{"formula": "ErNaTe2", "sg": "R-3m, No. 166", "xc": "HSE", "remark": "4f levels left out", "computed band gap [eV]": 1.8}
{"formula": "ZnH2Se2O8", "sg": "P21/c, No. 14", "xc": "r²SCAN+rVV10", "computed band gap [eV]": 3.8}
{"formula": "ordered In0.5Al0.5N", "sg": "Pmc21, No. 26", "xc": "HSE", "computed band gap [eV]": 2.5, "measured": "In0.5Al0.5N (alloy, wurtzite, P63mc): optical gap = 2.56 eV (film, sputtered on sapphire, degenerate n-type 10^20-10^21 cm-3, Burstein-Moss shifted)"}
{"formula": "Rb3NaTe2", "sg": "Ibam", "xc": "G0W0 with spin-orbit coupling", "computed band gap [eV]": 3.3}